Calculated properties

Task: estimate the PBEsol on rescaled r2SCAN geometries result for S bound to the Ni vacancy in nickel monoaluminide (NiAl) (Pm-3m) (S adjacent to 8 Al and 6 Ni, including the cost of creating the vacancy, H2S as S source with H2 as by-product, elemental reservoir for the removed Ni) (remark: not checked against measurements).
Answer: solution energy (without zero-point energy) 2.42 eV and solution energy (with zero-point energy from r2SCAN) 2.31 eV

Task: estimate the r2SCAN with semicore states result for a Ga atom (bonded to 4 O at 1.81 to 1.91 Å) in amorphous InGaZnO4 of low density (5.53 g/cm³) (defect-free, quenched sample 5) (remark: such values missed their lab check; a learned potential made the glass).
Answer: quadrupole coupling C_Q of ⁷¹Ga 18.0 MHz

Task: estimate the transition-state theory on optB88-vdW//r2SCAN+rVV10 result for the reaction Hf(NMe2)4 → C8H23HfN4* + H* (by C-H scission; Hf(NMe2)4 = tetrakis(dimethylamido)hafnium) at a full inhibitor layer of methanethiol (bound by MeSH → CH3S* + ½ H2; 8.1 per nm²), less one molecule per cell, on clean W(110) (lateral cell area 1.48 nm², under 10 Pa of gas) (remark: not checked against measurements; a product has no bond to the surface, and might desorb; an unconfirmed saddle; the reference layer relaxed to a lower form; with estimated vibrations).
Answer: log10 of the net rate per site in s⁻¹, ignoring competing reactions (150 °C) -28.3, log10 of the net rate per site in s⁻¹, ignoring competing reactions (250 °C) -24.2 and log10 of the net rate per site in s⁻¹, ignoring competing reactions (350 °C) -21.4

Q: What does ωB97M-V/SMD//B3LYP-D4 with no outer waters give for the aqueous conversion of [Ni(H2P2O7)(H2O)5] (octahedral, triplet, ligand bound by 1 phosphoryl O, protonated at phosphoryl O ×2) to [Ni(H2P2O7)(H2O)4] (octahedral, triplet, ligand bound by 2 phosphoryl O, protonated at phosphoryl O ×2) (balanced by liquid water; ligand, in any protonation state: pyrophosphate) (remark: not checked against measurements)?
A: The standard Gibbs energy change at 25 °C is -12.1 kJ/mol.

Task: estimate the a collision-limit estimate on ωB97M-V//PBE0-D3(BJ) result for the gas-phase reaction SiMe3(iPr) → SiMe3 + iPr (remark: not checked against measurements).
Answer: log10 of an upper bound on the high-pressure rate constant in s⁻¹ (200 °C) -19.9, log10 of an upper bound on the high-pressure rate constant in s⁻¹ (300 °C) -13.0 and log10 of an upper bound on the high-pressure rate constant in s⁻¹ (400 °C) -8.1

Q: What does rev-vdW-DF2//r2SCAN+rVV10 give for atomic N on the β-Si3N4(0001) surface carrying 6.0 NH2 and 6.0 NH per nm² (coverage 0.67 per nm², reacted: NH (with H from the surface, on N)) (remark: not checked against measurements; other products may be lower)?
A: The reactive adsorption energy from the gas (negative if exothermic) is -3.03 eV.

Q: What does r2SCAN+rVV10 give for wurtzite-structure AlN containing 4.17 at.% zinc and 4.17 at.% germanium relative to total cations (cell and ions relaxed to zero stress, one Al44Zn2Ge2N48 SQS cell, single ferroelectric domain) (remark: this method missed its lab check)?
A: The piezoelectric constant d33 is 4.8 pm/V, the piezoelectric constant d31 is -2.0 pm/V, the piezoelectric constant d15 is -2.7 pm/V and the piezoelectric constant d33,f of a clamped film (along c) is 3.73 pm/V.

Q: What does HSE06 give for the Ge_Ti defect in anatase (titania) (μi = μi(pure element) for every species) (remark: a hybrid suits this metal reservoir poorly; not checked against measurements)?
A: The formation energy with Fermi level in mid gap is 4.91 eV, the most stable charge with Fermi level in mid gap is 0.00 e, the formation energy with Fermi level at valence band top (charge +2) is 3.35 eV and the formation energy with Fermi level at valence band top (charge 0) is 4.91 eV.

Q: What does scalar-relativistic r2SCAN give for an isolated neutral Mn–Br atom pair (lowest-lying state found, classical elastic scattering, repulsive part of the interaction, Br initially at rest, vs. Mn lab kinetic energy) (remark: not checked against measurements)?
A: The nuclear stopping cross section (at 169 eV) is 313 eV Å², the nuclear stopping cross section (at 506 eV) is 582 eV Å², the nuclear stopping cross section (at 1688 eV) is 1020 eV Å² and the nuclear stopping cross section (at 5063 eV) is 1520 eV Å².

Q: What does PBE0-D3(BJ) give for the gas-phase reaction Se(OiPr)2 → Se(OH)(OiPr) + propene (remark: not checked against measurements)?
A: The activation enthalpy at 298 K (one step) is 220.6 kJ/mol and the activation entropy at 298 K and 1 bar (one step) is 14 J/(mol K).

Task: estimate the HSE06 on r2SCAN+rVV10 geometries result for ZrO2 (polar orthorhombic Pca2₁) doped with Ba on 3.12% of the cation sublattice and charge-balanced by vacancies on 1.56% of O sites ((111)-oriented film at -2% epitaxial strain, biaxial, one Zr31BaO63 special quasirandom structure, uniform switching through the t-phase) (remark: not checked against measurements; the tetragonal structure is distorted; the reversed state isn't stable).
Answer: barrier to reach the tetragonal phase 30.8 meV per formula unit

Q: What does r2SCAN-D4//rev-vdW-DF2 give for solid Ru(C5H4Me)(CO)2I (molecular crystal, SG P-1, 2 f.u./primitive cell) (remark: the same calculation in rev-vdW-DF2 missed its lab check on differences between like compounds)?
A: The static sublimation energy (no vibrations) is 96.9 kJ/mol, the sublimation enthalpy at 298 K is 92.1 kJ/mol and the D4 dispersion part of the static sublimation energy is 48.9 kJ/mol.

Task: estimate the HSE06 on r2SCAN geometries result for an O atom (bonded to 1 In, 1 Ga and 1 Zn at 1.83 to 2.04 Å) in amorphous In-Ga-Zn-O (In:Ga:Zn = 1:3:2) (undefected host, quenched structure no. 5) (remark: such values missed their lab check; a learned potential made the glass).
Answer: quadrupole coupling C_Q of ¹⁷O -4.85 MHz

Q: What does ωB97M-V/SMD//B3LYP-D4 give for the Si-Ge oxidation reaction of Si(OH)3-GeH3 (a molecular model of SiGe) with aqueous peroxyacetic acid (multistep oxidation in 1 M etchant with 3 extra explicit solvent waters) (remark: this method missed its lab check; ωB97M-V's barriers for Ge and SiGe are far above those from measured etch rates)?
A: The gas-phase electronic part of the Gibbs energy barrier at 25 °C is 37.3 kJ/mol, the continuum solvation part of the Gibbs energy barrier at 25 °C is -26.2 kJ/mol, the zero-point part of the Gibbs energy barrier at 25 °C is 10.5 kJ/mol, the thermal enthalpy part of the Gibbs energy barrier at 25 °C is -4.1 kJ/mol and the entropic (-TΔS) part of the Gibbs energy barrier at 25 °C is 63.7 kJ/mol.

Q: What does HSE06 on r2SCAN geometries give for a Zn atom (bonded to 4 O; 2.48 Å from the defect) at interstitial H (charge -1; as H on metal; nearest metals Zn at 1.7 Å, Zn at 1.8 Å, Zn at 2.5 Å, Zn at 2.6 Å and Zn at 3.0 Å) in amorphous oxide of In and Zn in the atomic ratio 1:3 (remark: such values missed their lab check; a learned potential made the glass; usually not the lowest form at this charge; includes a lasting rearrangement of the glass)?
A: The quadrupole coupling C_Q of ⁶⁷Zn is 21.3 MHz.

Q: What does r2SCAN with HSE06 band edges give for the F_Ge defect in germanium-I (μi = μi(pure element) for every species) (remark: an unsure finite-size correction; not checked against measurements)?
A: The formation energy with Fermi level in mid gap is -0.27 eV and the most stable charge with Fermi level in mid gap is 0.00 e.